Within r²SCAN, BeTe in F-43m (in tension along [110], other stresses relaxed) is found to have a small-strain Young's modulus of 107 GPa.

Within r²SCAN, ZrC in Fm-3m (in tension along [111], other stresses relaxed) is found to have a small-strain Young's modulus of 397 GPa.